## the reaction HCOOH* → HCOO* + H* on Ru(10-15) precovered with 1.8 (Cp) per nm², 1.69 nm² cell
rev-vdW-DF2 results
O-H distance in the transition state (breaking bond): 1.33 Å
magnitude of the transition state's imaginary frequency (rigid slab): 1005 cm-1
net Bader charge on the adsorbate in the transition state: -0.38 e
zero-point correction to the forward barrier: -0.18 eV